Computed values

DFT (r2SCAN) run on rhombohedral Al2Ni7Sc3 (R-3m) finished: Bader volume averaged over Sc sites = 11.0 Å³, Bader volume averaged over Ni sites = 16.4 Å³, Bader volume averaged over Al sites = 7.3 Å³
DFT (r2SCAN) run on tetragonal BaGe2IrPd (I-4m2) finished: Bader volume averaged over Ba sites = 26.9 Å³, Bader volume averaged over Ir sites = 22.9 Å³, Bader volume averaged over Pd sites = 19.0 Å³, Bader volume averaged over Ge sites = 20.8 Å³